DFT results

r2SCAN molecular dynamics run on reconstructed m-HfO2(001) with S_O substitutions at 2.8 nm⁻², introduced after reconstruction of the bare surface, recoil ejection of HfS from the surface, single trajectory, E_recoil = 18.43 eV, HfS with its bridging ligands kicked collectively along the outward normal, 4 Hf–O + 1 Hf–S + 1 S–Hf bonds to the surface, Hf depth 1.16 Å below the top atom, cell area 1.06 nm², 0 K, leaving fragment = kicked atoms + ligands still attached − any lost finished: backward pull on the departing fragment at 128.03 fs = 3.21 eV/Å, backward pull on the departing fragment at 161.03 fs = 0.86 eV/Å, backward pull on the departing fragment at 201.88 fs = 0.52 eV/Å, backward pull on the departing fragment at 247.37 fs = 0.37 eV/Å